Q: What does DFT-r2SCAN give for the point defect Si_C (site 2 of 6) in Al4Hf2ZrC6 in R3m, No. 160 (1/24 substitution)?
A: The lattice constant a is 3.332 Å, the lattice constant c is 50.03 Å, the mean distance from the doped site to its 5 nearest neighbours is 2.364 Å and the change in volume per atom is 2.839 %.